Simulation summary

- Mo4Ni2C [Fd-3m]: DFT-r2SCAN free-carrier plasma frequency 3.53 eV, rms electron group velocity at EF 3.01 ×10⁵ m/s, λ × ρ0 12.9 ×10⁻¹⁶ Ω m²
- Y2Co3Ga4 [No. 69]: DFT-r2SCAN formation energy -0.4 eV/atom
- Ba2Zn2O2TeSe [No. 156]: DFT-HSE06 computed direct gap Eg^dir 1.94 eV, computed fundamental gap including spin–orbit effects 1.65 eV, computed smallest direct gap including spin–orbit coupling (SOC) 1.65 eV
- Li3Sc2NpS6 [No. 12]: r2SCAN shifted to the HSE06 gap computed onset–gap separation (E_onset − E_gap) 0.15 eV, photon energy hν at the 10 per micron onset of direct absorption 2.03 eV, absorption coefficient at 589 nm from direct transitions 12 per μm, ideal solar conversion efficiency of a 0.5 micron thick PV cell without phonon-assisted absorption 26.0 %
- ordered Hf3In0.25Al0.75 [No. 123]: DFT-r2SCAN volume-specific absorption cross-section σ_abs/V of a small sphere in H₂O (400–700 nm) 14 μm²/μm³, volume-specific absorption cross-section σ_abs/V of a small sphere in H₂O (700–1350 nm) 4.1 μm²/μm³
- C7H4FO5PZn2 [No. 14]: DFT-HSE06 computed energy gap 4.7 eV
- Fr5Rb3H8 [R-3m]: DFT-HSE06 computed energy gap 2.9 eV
- Ca2LaAg2Sn2 [No. 166]: DFT-r2SCAN number of electrons in occupied 5d states per La atom 2.1, mean energy of the filled lanthanum 5d states measured from the Fermi level -2.26 eV, number of electrons in occupied 4f states per La atom 0.1, mean energy of the filled lanthanum 4f states measured from the Fermi level -1.69 eV, number of electrons in occupied 4d states per Ag atom 9.8, mean energy of the filled silver 4d states measured from the Fermi level -5.33 eV
- LaYFe2Si4 [No. 6]: DFT-r2SCAN mean atoms-in-molecules (AIM) basin volume for La 20.6 Å^3, mean atoms-in-molecules (AIM) basin volume for Y 15.4 Å^3, mean atoms-in-molecules (AIM) basin volume for Fe 14.1 Å^3, mean atoms-in-molecules (AIM) basin volume for Si 18.8 Å^3
- WCl3 [P1]: r2SCAN+U+rVV10 shifted to the HSE06 gap refractive index (589 nm, 49° from c) 2.94, n (λ = 589 nm, E at 24° to b) 3.03, 589 nm refractive index along an indicatrix axis inclined at 24° to a 3.38
- Y2Ir2Al [No. 15]: DFT-r2SCAN Vzz(Y) 8.02 ×10²¹ V/m², asymmetry parameter of the electric field gradient at Y 0.93, Vzz(Al) -3.01 ×10²¹ V/m², asymmetry parameter of the electric field gradient at Al 0.42, Al quadrupolar coupling constant CQ (absolute value) 10.7 MHz, highest pure quadrupole resonance frequency of aluminum 3.10 MHz
- ε-Cu3Sn [No. 63]: DFT-r2SCAN volume-specific absorption cross-section σ_abs/V of a small sphere in H₂O (400–700 nm) 14 μm²/μm³, volume-specific absorption cross-section σ_abs/V of a small sphere in H₂O (700–1350 nm) 5.9 μm²/μm³
- SmAu2In [Fm-3m]: DFT-r2SCAN ε″ (interband, 0.5 eV) 34, ε″ (interband, 0.75 eV) 56, ε″ (interband, 1 eV) 46, ε″ (interband, 1.25 eV) 38, ε″ (interband, 1.5 eV) 32, ε″ (interband, 2 eV) 10
- GaVO3 [No. 63]: r2SCAN+U shifted to the HSE06 gap index of refraction along a at a wavelength of 589 nm 2.10, b-axis refractive index at 589 nm 2.17, refractive index nc at 589 nm 2.09
- La3Rh4In4 [No. 71]: DFT-r2SCAN (remark: elastically unstable) ρ_calc 8.62 g/cm^3
- Mg3Au2Bi [No. 123]: DFT-r2SCAN (remark: metallic, and in good metals electrons carry most of the heat) Pugh's ratio B/G 5.46, speed of sound (longitudinal) 3.02 km s⁻¹, S-wave velocity VS 1.16 km s⁻¹, vm 1.31 km s⁻¹, θ_Debye 143 K, κL,min 0.40 W m⁻¹ K⁻¹